Simulation summary

When Sr4MnPdO6 [C2/m] is calculated with hybrid DFT (HSE06) (remark: doubtful: the cell and its end members may not have kept one structure), the energy of mixing from Sr2MnO3 and Sr2PdO3 in the Immm structure is -11.70 meV/atom.